{"formula": "H2 adsorbed on Mo(110) precovered with 12.5 NH per nm²", "case": "1.12 nm² cell", "xc": "rev-vdW-DF2", "H–H bond distance in the adsorbate [Å]": 0.76}
{"formula": "H₂ adsorbed on the Si-terminated (112) surface of tetragonal WSi₂ precovered with Si at 14.5 nm⁻²", "case": "1.24 nm² cell", "xc": "rev-vdW-DF2", "remark": "the surface itself rearranges; the layer rearranges into a lower form than its reference; an adsorbed state may be short-lived; the search may have missed a lower arrangement of the layer", "H–H bond distance in the adsorbate [Å]": 0.75}